Computed values

| crystal | space group | system | method | remark | mean radius of the first coordination shell around the phosphorus site [Å] |
|---|---|---|---|---|---|
| P2SSe2 | C2/m, monoclinic | - | r2SCAN+D3(BJ) | - | 2.463 |
| PtP2O2 | R-3m, rhombohedral | pressure: 3 GPa | r2SCAN+rVV10 | doubtful | 2.145 |